DFT results

gas-phase reaction Hf(vinyl)4 → Hf(vinyl)3 + vinyl by a collision-limit estimate on r²SCAN-D4//PBE0-D3(BJ) (remark: not checked against measurements) => log10 of an upper bound on the high-pressure rate constant in s⁻¹ (200 °C) -17.3, log10 of an upper bound on the high-pressure rate constant in s⁻¹ (300 °C) -10.9, log10 of an upper bound on the high-pressure rate constant in s⁻¹ (400 °C) -6.4
gas-phase reaction Si(CF3)Cl3 → SiCl3 + CF3 by a collision-limit estimate on CCSD(T)//PBE0-D3(BJ) (remark: not checked against measurements) => log10 of an upper bound on the high-pressure rate constant in s⁻¹ (200 °C) -19.3, log10 of an upper bound on the high-pressure rate constant in s⁻¹ (300 °C) -12.5, log10 of an upper bound on the high-pressure rate constant in s⁻¹ (400 °C) -7.8
gas-phase reaction Si(vinyl)4 → Si(vinyl)3 + vinyl by a collision-limit estimate on ωB97M-V//PBE0-D3(BJ) (remark: not checked against measurements) => log10 of an upper bound on the high-pressure rate constant in s⁻¹ (200 °C) -25.4, log10 of an upper bound on the high-pressure rate constant in s⁻¹ (300 °C) -17.5, log10 of an upper bound on the high-pressure rate constant in s⁻¹ (400 °C) -12.0
gas-phase reaction GaCl(OH)2 → Ga(OH)2 + Cl by a collision-limit estimate on ωB97M(2)//PBE0-D3(BJ) (remark: not checked against measurements) => log10 of an upper bound on the high-pressure rate constant in s⁻¹ (200 °C) -29.1, log10 of an upper bound on the high-pressure rate constant in s⁻¹ (300 °C) -21.1, log10 of an upper bound on the high-pressure rate constant in s⁻¹ (400 °C) -15.5
gas-phase reaction GeF3(OH) → GeF2(OH) + F by a collision-limit estimate on r²SCAN-D4//PBE0-D3(BJ) (remark: not checked against measurements) => log10 of an upper bound on the high-pressure rate constant in s⁻¹ (200 °C) -38.6, log10 of an upper bound on the high-pressure rate constant in s⁻¹ (300 °C) -28.8, log10 of an upper bound on the high-pressure rate constant in s⁻¹ (400 °C) -21.9
the gas-phase reaction AlCl2(OSiH3) → AlCl(OSiH3) + Cl by a collision-limit estimate on ωB97M-V//PBE0-D3(BJ) (remark: not checked against measurements) => log10 of an upper bound on the high-pressure rate constant in s⁻¹ (200 °C) -37.2, log10 of an upper bound on the high-pressure rate constant in s⁻¹ (300 °C) -27.7, log10 of an upper bound on the high-pressure rate constant in s⁻¹ (400 °C) -21.0
gas-phase reaction BiBr → Bi + Br by a collision-limit estimate on ωB97M(2)//PBE0-D3(BJ) (remark: not checked against measurements; spin-orbit coupling is treated only roughly) => log10 of an upper bound on the high-pressure rate constant in s⁻¹ (200 °C) -12.6, log10 of an upper bound on the high-pressure rate constant in s⁻¹ (300 °C) -7.9, log10 of an upper bound on the high-pressure rate constant in s⁻¹ (400 °C) -4.5
gas-phase reaction SnMe2 → SnMe + Me by a collision-limit estimate on ωB97M(2)//PBE0-D3(BJ) (remark: not checked against measurements; spin-orbit coupling is treated only roughly) => log10 of an upper bound on the high-pressure rate constant in s⁻¹ (200 °C) -8.6, log10 of an upper bound on the high-pressure rate constant in s⁻¹ (300 °C) -4.1, log10 of an upper bound on the high-pressure rate constant in s⁻¹ (400 °C) -0.9
gas-phase reaction SnH3(nPr) → SnH3 + nPr by a collision-limit estimate on r²SCAN-D4//PBE0-D3(BJ) (remark: not checked against measurements) => log10 of an upper bound on the high-pressure rate constant in s⁻¹ (200 °C) -8.0, log10 of an upper bound on the high-pressure rate constant in s⁻¹ (300 °C) -3.3, log10 of an upper bound on the high-pressure rate constant in s⁻¹ (400 °C) 0.0
the gas-phase reaction PH2(OEt) → PH2 + OEt by a collision-limit estimate on ωB97M-V//PBE0-D3(BJ) (remark: not checked against measurements) => log10 of an upper bound on the high-pressure rate constant in s⁻¹ (200 °C) -17.4, log10 of an upper bound on the high-pressure rate constant in s⁻¹ (300 °C) -11.0, log10 of an upper bound on the high-pressure rate constant in s⁻¹ (400 °C) -6.5
gas-phase reaction PH → P + H by a collision-limit estimate on PBE0-D3(BJ) (remark: not checked against measurements) => log10 of an upper bound on the high-pressure rate constant in s⁻¹ (200 °C) -18.3, log10 of an upper bound on the high-pressure rate constant in s⁻¹ (300 °C) -12.5, log10 of an upper bound on the high-pressure rate constant in s⁻¹ (400 °C) -8.4
gas-phase reaction SiCl3(hfac) → SiCl3 + hfac, hfac: hexafluoroacetylacetonato by a collision-limit estimate on r²SCAN-D4//PBE0-D3(BJ) (remark: not checked against measurements) => log10 of an upper bound on the high-pressure rate constant in s⁻¹ (200 °C) -21.3, log10 of an upper bound on the high-pressure rate constant in s⁻¹ (300 °C) -13.9, log10 of an upper bound on the high-pressure rate constant in s⁻¹ (400 °C) -8.7
gas-phase reaction SnH3Cl → SnH2Cl + H by a collision-limit estimate on ωB97M-V//PBE0-D3(BJ) (remark: not checked against measurements) => log10 of an upper bound on the high-pressure rate constant in s⁻¹ (200 °C) -17.1, log10 of an upper bound on the high-pressure rate constant in s⁻¹ (300 °C) -11.1, log10 of an upper bound on the high-pressure rate constant in s⁻¹ (400 °C) -6.9
the gas-phase reaction Nb(OEt)5 → Nb(OEt)4 + OEt by a collision-limit estimate on PBE0-D3(BJ) (remark: not checked against measurements) => log10 of an upper bound on the high-pressure rate constant in s⁻¹ (200 °C) -18.2, log10 of an upper bound on the high-pressure rate constant in s⁻¹ (300 °C) -11.4, log10 of an upper bound on the high-pressure rate constant in s⁻¹ (400 °C) -6.6
the gas-phase reaction Ag(hfac)(NCMe) → Ag(hfac) + MeCN, NCMe: acetonitrile, hfac: hexafluoroacetylacetonato by a collision-limit estimate on PBE0-D3(BJ) (remark: not checked against measurements) => log10 of an upper bound on the high-pressure rate constant in s⁻¹ (200 °C) 5.5, log10 of an upper bound on the high-pressure rate constant in s⁻¹ (300 °C) 7.4, log10 of an upper bound on the high-pressure rate constant in s⁻¹ (400 °C) 8.8
gas-phase reaction NiCl → Ni + Cl by a collision-limit estimate on CCSD(T)//PBE0-D3(BJ) (remark: not checked against measurements; a ground state's spin is unsure; a large T1 diagnostic) => log10 of an upper bound on the high-pressure rate constant in s⁻¹ (200 °C) -22.6, log10 of an upper bound on the high-pressure rate constant in s⁻¹ (300 °C) -16.0, log10 of an upper bound on the high-pressure rate constant in s⁻¹ (400 °C) -11.4
gas-phase reaction W(NtBu)2(NH2)2 → W(NtBu)2(NH2) + NH2 by a collision-limit estimate on ωB97M-V//PBE0-D3(BJ) (remark: not checked against measurements) => log10 of an upper bound on the high-pressure rate constant in s⁻¹ (200 °C) -24.6, log10 of an upper bound on the high-pressure rate constant in s⁻¹ (300 °C) -17.1, log10 of an upper bound on the high-pressure rate constant in s⁻¹ (400 °C) -11.9
gas-phase reaction BiCl2(OH) → BiCl2 + OH by a collision-limit estimate on ωB97M(2)//PBE0-D3(BJ) (remark: not checked against measurements) => log10 of an upper bound on the high-pressure rate constant in s⁻¹ (200 °C) -16.6, log10 of an upper bound on the high-pressure rate constant in s⁻¹ (300 °C) -10.7, log10 of an upper bound on the high-pressure rate constant in s⁻¹ (400 °C) -6.5
gas-phase reaction MoCl2 → MoCl + Cl by a collision-limit estimate on PBE0-D3(BJ) (remark: not checked against measurements) => log10 of an upper bound on the high-pressure rate constant in s⁻¹ (200 °C) -26.3, log10 of an upper bound on the high-pressure rate constant in s⁻¹ (300 °C) -19.0, log10 of an upper bound on the high-pressure rate constant in s⁻¹ (400 °C) -13.8
gas-phase reaction ZrH → Zr + H by a collision-limit estimate on r²SCAN-D4//PBE0-D3(BJ) (remark: not checked against measurements; spin-orbit coupling is treated only roughly; a ground state's spin is unsure) => log10 of an upper bound on the high-pressure rate constant in s⁻¹ (200 °C) -16.6, log10 of an upper bound on the high-pressure rate constant in s⁻¹ (300 °C) -11.1, log10 of an upper bound on the high-pressure rate constant in s⁻¹ (400 °C) -7.2
gas-phase reaction Ti(NMe2)3(SH) → Ti(NMe2)3 + SH by a collision-limit estimate on ωB97M(2)//PBE0-D3(BJ) (remark: not checked against measurements) => log10 of an upper bound on the high-pressure rate constant in s⁻¹ (200 °C) -23.3, log10 of an upper bound on the high-pressure rate constant in s⁻¹ (300 °C) -16.2, log10 of an upper bound on the high-pressure rate constant in s⁻¹ (400 °C) -11.3
gas-phase reaction MoCl5(hmds) → MoCl5 + hmds, hmds: bis(trimethylsilyl)amido by a collision-limit estimate on ωB97M(2)//PBE0-D3(BJ) (remark: not checked against measurements; far from the other functionals) => log10 of an upper bound on the high-pressure rate constant in s⁻¹ (200 °C) 1.8, log10 of an upper bound on the high-pressure rate constant in s⁻¹ (300 °C) 5.2, log10 of an upper bound on the high-pressure rate constant in s⁻¹ (400 °C) 7.7
gas-phase reaction PCl2(OMe) → PCl2 + OMe by a collision-limit estimate on PBE0-D3(BJ) (remark: not checked against measurements) => log10 of an upper bound on the high-pressure rate constant in s⁻¹ (200 °C) -18.7, log10 of an upper bound on the high-pressure rate constant in s⁻¹ (300 °C) -12.1, log10 of an upper bound on the high-pressure rate constant in s⁻¹ (400 °C) -7.5
gas-phase reaction Mg(MeCp)2 → Mg(MeCp) + MeCp by a collision-limit estimate on ωB97M(2)//PBE0-D3(BJ) (remark: not checked against measurements) => log10 of an upper bound on the high-pressure rate constant in s⁻¹ (200 °C) -15.7, log10 of an upper bound on the high-pressure rate constant in s⁻¹ (300 °C) -9.4, log10 of an upper bound on the high-pressure rate constant in s⁻¹ (400 °C) -5.0
gas-phase reaction SnCl2(NMe2)2 → SnCl(NMe2)2 + Cl by a collision-limit estimate on CCSD(T)//PBE0-D3(BJ) (remark: not checked against measurements; the program warned about an electronic state) => log10 of an upper bound on the high-pressure rate constant in s⁻¹ (200 °C) -25.1, log10 of an upper bound on the high-pressure rate constant in s⁻¹ (300 °C) -17.6, log10 of an upper bound on the high-pressure rate constant in s⁻¹ (400 °C) -12.4
gas-phase reaction Se(tBu)Cl → SeCl + tBu by a collision-limit estimate on ωB97M(2)//PBE0-D3(BJ) (remark: not checked against measurements) => log10 of an upper bound on the high-pressure rate constant in s⁻¹ (200 °C) -9.6, log10 of an upper bound on the high-pressure rate constant in s⁻¹ (300 °C) -4.6, log10 of an upper bound on the high-pressure rate constant in s⁻¹ (400 °C) -1.1
gas-phase reaction Zr(CH2tBu)(NMe2)3 → Zr(NMe2)3 + CH2tBu by a collision-limit estimate on ωB97M-V//PBE0-D3(BJ) (remark: not checked against measurements) => log10 of an upper bound on the high-pressure rate constant in s⁻¹ (200 °C) -12.9, log10 of an upper bound on the high-pressure rate constant in s⁻¹ (300 °C) -7.1, log10 of an upper bound on the high-pressure rate constant in s⁻¹ (400 °C) -3.0
gas-phase reaction AlMe2(NCO) → AlMe2 + NCO by a collision-limit estimate on ωB97M-V//PBE0-D3(BJ) (remark: not checked against measurements) => log10 of an upper bound on the high-pressure rate constant in s⁻¹ (200 °C) -40.8, log10 of an upper bound on the high-pressure rate constant in s⁻¹ (300 °C) -30.5, log10 of an upper bound on the high-pressure rate constant in s⁻¹ (400 °C) -23.2
gas-phase reaction Nb(NtBu)(NMe2)3 → Nb(NtBu)(NMe2)2 + NMe2 by a collision-limit estimate on ωB97M(2)//PBE0-D3(BJ) (remark: not checked against measurements) => log10 of an upper bound on the high-pressure rate constant in s⁻¹ (200 °C) -18.5, log10 of an upper bound on the high-pressure rate constant in s⁻¹ (300 °C) -11.6, log10 of an upper bound on the high-pressure rate constant in s⁻¹ (400 °C) -6.9
gas-phase reaction SiCl3(NSi2H6) → SiCl3 + NSi2H6, NSi2H6: disilylamido by a collision-limit estimate on r²SCAN-D4//PBE0-D3(BJ) (remark: not checked against measurements) => log10 of an upper bound on the high-pressure rate constant in s⁻¹ (200 °C) -28.6, log10 of an upper bound on the high-pressure rate constant in s⁻¹ (300 °C) -20.1, log10 of an upper bound on the high-pressure rate constant in s⁻¹ (400 °C) -14.2
gas-phase reaction AlF3(PH3) → AlF3 + PH3 by a collision-limit estimate on ωB97M-V//PBE0-D3(BJ) (remark: not checked against measurements) => log10 of an upper bound on the high-pressure rate constant in s⁻¹ (200 °C) 8.2, log10 of an upper bound on the high-pressure rate constant in s⁻¹ (300 °C) 9.7, log10 of an upper bound on the high-pressure rate constant in s⁻¹ (400 °C) 10.7
the gas-phase reaction Zr(SiH3)(OMe)3 → Zr(SiH3)(OMe)2 + OMe by a collision-limit estimate on ωB97M(2)//PBE0-D3(BJ) (remark: not checked against measurements) => log10 of an upper bound on the high-pressure rate constant in s⁻¹ (200 °C) -36.4, log10 of an upper bound on the high-pressure rate constant in s⁻¹ (300 °C) -26.6, log10 of an upper bound on the high-pressure rate constant in s⁻¹ (400 °C) -19.8